Simulation summary

Task: estimate the r²SCAN+rVV10 result for tricarbonyl(trimethylenemethane)ruthenium adsorbed on a full inhibitor layer of trimethoxy(propyl)silane (bound by Si(nPr)(OMe)3 → SiC5H13O2* + CH2O* + ½ H2; 2.0 per nm²) on pristine Mo(110) (1.54 nm² of surface per supercell).
Answer: shortest distance from the molecule's C to an inhibitor's H 2.64 Å, height of the precursor's Ru above the undisturbed layer's top heavy atom 1.5 Å and net Bader charge of the adsorbed molecule -0.01 e

Task: estimate the r²SCAN+rVV10 result for the reaction O-Hf(C5H5)(NMe2)2* + iPrOH → O-Hf(C5H5)(NMe2)(OiPr)* + HNMe2 (co-reactant's ligand exchange; following O-H* + HfCp(NMe2)3 → O-Hf(C5H5)(NMe2)2* + HNMe2; the grafted Hf is bonded to one O of the surface) on α-cristobalite SiO2(101) with 4.9 single silanols per nm² (1.63 nm² cell).
Answer: H-N distance at the transition state (a bond that the reaction forms) 1.43 Å, Hf-O distance at the transition state (a bond that the reaction forms) 2.36 Å, O-H distance at the transition state (a bond that the reaction breaks) 1.10 Å, Hf-N distance at the transition state (a bond that the reaction breaks) 2.16 Å and lower bound on the transition state's imaginary frequency 259 cm-1